formula, space group, case, method, total energy per atom referenced to zero strain [meV/atom], average of the two in-plane principal stresses (tension taken as positive) [GPa]
In2AlN3, "I-4m2, #119", +0.75% biaxial strain in the (001) plane, r2SCAN-L, 0.929, 1.342
In4BAs2PSb2, Cm, -2.4% biaxial strain in the (001) plane, GGA-PBEsol, 10.05, -2.593